First-principles data

With hybrid DFT (HSE06), we obtain for an Al atom (bonded to 5 O at 1.74 to 2.06 Å; 3.5 Å from the defect's centre; 2.1 Å into the amorphous Al2O3 from the interface) at an O vacancy with added S (charge +4; 1.3 Å into the amorphous In3GaZn2O8 from the interface) in a stack of a-Al2O3 on a-In3GaZn2O8 (remark: one small model of the interface; includes a wider rearrangement of the stack; atoms move off their sites; the passivant doesn't stay bonded at the defect) a q_IAO(Al) in the ground state of 1.35 e.
With hybrid DFT (HSE06), we obtain for an Al atom (bonded to 1 H at 1.69 Å and 4 O at 1.82 to 1.92 Å; bonded to the added H; 0.3 Å into the amorphous Al2O3 from the interface) at an O vacancy with added 2 H (charge +2; 1.8 Å into the amorphous Al2O3 from the interface) in a stack of a-Al2O3 on a-SiO2 (remark: one small model of the interface; includes a wider rearrangement of the stack) a q_IAO(Al) in the ground state of 1.22 e.
With hybrid DFT (HSE06), we obtain for an Al atom (bonded to 5 O at 1.78 to 1.98 Å; 6.4 Å from the defect's centre; 2.1 Å into the amorphous Al2O3 from the interface) at interstitial H (charge -1; 2.3 Å into the amorphous HfO2 from the interface) in a stack of amorphous HfO2 on amorphous Al2O3 (remark: one small model of the interface) a q_IAO(Al) in the ground state of 1.30 e.
Calculations on an Al atom (bonded to 3 O at 1.75 to 1.78 Å and 1 N at 1.84 Å; bonded to the added N; 1.7 Å into the amorphous Al2O3 from the interface) at an O vacancy with 2 N in place of 2 O beside it (charge +2; 0.6 Å into the amorphous Al2O3 from the interface) in a stack of a-Al2O3 on a-InGaZnO4 with hybrid DFT (HSE06) (remark: one small model of the interface; includes a wider rearrangement of the stack; an unsure alignment; atoms move off their sites) yield a q_IAO(Al) in the ground state of 1.31 e.